Computed values

| Formula | Space group | System | Theory | Remark | Result | lab value |
|---|---|---|---|---|---|---|
| ordered Sn0.5Si0.25Ge0.25O2 | Cmmm, #65 | - | DFT (PBEsol) | - | lattice constant a 6.361 Å; lattice constant b 6.488 Å; lattice constant c 3.007 Å; density 6.238 g/cm³; mean distance to the nearest neighbour 1.864 Å; mean distance from Ge to its 6 nearest neighbours 1.927 Å | - |
| Y3ScIn2N6 | Pmmm, #47 | - | DFT (PBEsol) | - | bulk modulus 173 GPa | - |
| AlCu | R-3m, #166 | (11-20) slab, 4.2 Å thick film | EAM (force field) | - | surface energy 1.47 J/m² | - |
| TiCoPt2Al2 | Amm2, #38 | W_{Ti} center, 1 in every 6 substituted | DFT (PBE) | - | lattice constant a 3.975 Å; lattice constant b 3.878 Å; lattice constant c 11.14 Å; mean distance from the doped site to its 12 nearest neighbours 2.760 Å; change in volume per atom 0.134 % | - |
| TiSnTe4 | P3m1, #156 | Ga_{Sn} center, 1 in every 4 substituted | PBE+D3(BJ) | - | lattice constant a 3.886 Å; lattice constant c 12.81 Å; mean distance from the doped site to its 6 nearest neighbours 2.800 Å; change in volume per atom -1.881 % | - |
| CrP | - | slab model of the (001) surface, slab thickness of about 9 Å | DFT (PBE) | doubtful | lattice constant a 3.063 Å; lattice constant b 5.331 Å; mean distance to the nearest neighbour 2.300 Å; height between the outermost atoms 8.106 Å | - |
| ordered TiTa0.5Nb0.5Ni2Al4 | Fmm2, #42 | - | DFT (PBE) | - | density of states within about 0.4 eV of the Fermi level 0.770 states/eV per atom; energy of mixing from TiTaNi2Al4 and TiNbNi2Al4 in the Pmm2 structure -0.490 meV/atom | - |
| ScCdInO4 | R3m, #160 | (11-20) slab, 5.2 Å thick film | DFT-LDA | - | electron affinity 4.56 eV | - |
| CdPtF6 | R-3, #148 | Pt_{i}[0] center, 32-atom cell, chemical potentials of the pure elements | SevenNet-0 (machine-learned potential) | - | formation energy 2.27 eV | - |
| C54 TiSi2 | Fddd | (010) surface, 6.1 Å film | DFT (PBE) | - | work function 4.68 eV | TiSi2 (Fddd): work function 4 eV |
| rhombohedral GeTe | - | (11-20) slab, 6.2 Å thick film | DFT (PBEsol) | - | surface energy 0.46 J/m² | - |
| Sn2CSi9 | P3, #143 | - | GFN1-xTB (tight binding) | - | shear modulus (Hill average) 43.61 GPa; Young's modulus (Hill average) 114.1 GPa; elastic constant C11 161.4 GPa; elastic constant C12 71.85 GPa; elastic constant C13 58.25 GPa; elastic constant C33 195.7 GPa | - |
| GaAl4P4As | R3m | (11-20) surface, 3.9 Å film | HSE06 hybrid DFT | - | ionization energy 6.39 eV | - |
| BiSbTe3 | Cm, #8 | As_{Te} center (next to 1 Bi and 2 Sb), 16.7% As doping | PBE+D3(BJ) | - | density of states within about 0.4 eV of the Fermi level 0.244 states/eV per atom | - |
| CoSi2 | - | slab model of the (111) surface, slab thickness of about 12 Å | DFT (PBEsol) | - | lattice constant a 3.756 Å; mean distance to the nearest neighbour 2.282 Å; height between the outermost atoms 10.46 Å | - |
| GaAs | - | (110) slab, 12.1 Å thick film | r2SCAN meta-GGA | - | ionization energy 5.20 eV | ionisation energy 5.56 eV ((110) face) |
| BaSc2B2O7 | R32, #155 | - | MACE-MPA-0 (machine-learned potential) | - | elastic constant C44 9.10 GPa; highest zone-centre vibration of the computed cell 1187 cm⁻¹; Poisson's ratio (Hill average) 0.382; longitudinal speed of sound in a polycrystal 6.012 km/s; transverse speed of sound in a polycrystal 2.623 km/s; elastic Debye temperature 335.7 K | - |
| ordered In0.5Ga0.5P0.5As0.5 | P3m1, #156 | Ge_{Ga} center (next to 4 As), 1 in every 9 substituted | DFT (PBEsol) | - | lattice constant a 4.081 Å; lattice constant c 20.14 Å; mean distance from the doped site to its 4 nearest neighbours 2.519 Å; change in volume per atom 0.788 % | - |
| ordered Ta0.25Nb0.75N | P-6m2, #187 | W_{Ta} center, 1 in every 4 substituted | LAK | - | density of states within about 0.4 eV of the Fermi level 0.073 states/eV per atom | - |
| MgMnGe | P4/nmm | - | DFT (PBE) | - | magnetic moment 0.67 μB per atom | - |
| β-Y2Si2O7 | C2/m | (110) surface, 5.4 Å film | HSE06@PBE | - | ionization energy 7.43 eV | - |
| TiPdSi2 | P2_1/m, #11 | - | DFT (PBE) | - | formation energy -0.50 eV per atom | - |
| NaLiGaH2 | I4mm | Si substituting for Ga, 1 in 5 | PBE+D4 | doubtful: it includes the strain energy of another functional's geometry | substitution energy 0.47 eV | - |
| In2AlP3 | P3m1, #156 | - | DFT (PBE) | doubtful: it includes the strain energy of another functional's geometry | formation energy -0.33 eV per atom | - |
| ordered PbS0.5Te0.5 | C2/m, #12 | (010) slab, 4.4 Å thick film | DFT (PBEsol) | - | calculated band gap 1.49 eV | - |
| Hf3ZrO8 | Pmm2 | neutral Cu interstitial, 24-atom cell | DFT (PBEsol) | - | largest shift of a host atom 0.196 Å | - |
| ordered WS1.5Se0.5 | Pm, #6 | freestanding sheet, 2L | DFT-LDA | doubtful | electron affinity 3.96 eV | - |
| beta-Hg | - | (101) slab, 12.5 Å thick film | PET-OMAD-S (machine-learned potential) | doubtful | surface energy 0.25 J/m² | - |
| FeAsCl | Pmn2_1, #31 | (010) slab, 11.4 Å thick film | DFT (PBE) | doubtful | ionization energy 4.82 eV | - |
| Si5C | I-4m2, #119 | V_{Si}[0] center (site 1 of 3), simulation box of 30 atoms | DFT-LDA | - | density of states within about 0.4 eV of the Fermi level 0.044 states/eV per atom | - |
| In3PSb2 | Imm2, #44 | (010) slab, 6.7 Å thick film | DFT (PBEsol) | - | electron affinity 4.54 eV | - |
| hcp Co | - | (0001) slab, 5.9 Å thick film | DFT (PBE) | - | density of states within about 0.2 eV of the Fermi level 1.139 states/eV per atom; spin polarisation near the Fermi level -73.66 %; largest spin moment on one atom 1.788 μB | - |